Calculated properties

When Ir(Ga) in zincblende GaAs (charge +1, spin 1/2, about C3v symmetry, nucleus: Ir with 4 As at 2.38 to 2.40 Å, part of the defect and with the most spin) is calculated with DFT-HSE06 (remark: transition-metal guests' couplings missed their lab check; sensitive to the k-mesh; the orbital term is left out, and may be large; the isotropic part lacks core polarization; in a test radical the isotropic part was over 25% off the all-electron value), the anisotropic ¹⁹³Ir hyperfine constant b (A∥ = a + 2b) is 23.1 MHz.
We ran DFT-HSE06 on Ir(i) in beta-Si3N4 [P6_3/m, hexagonal] (charge -2, spin 1/2, about C3h symmetry, nucleus: Ir with 3 Si at 2.45 Å and 3 N at 2.57 Å, part of the defect and with the most spin) (remark: transition-metal guests' couplings missed their lab check; this charge is never the stable one; the orbital term is left out, and may be large; the isotropic part lacks core polarization; in a test radical the isotropic part was over 25% off the all-electron value) and found that its anisotropic ¹⁹³Ir hyperfine constant b (A∥ = a + 2b) is -2.77 MHz.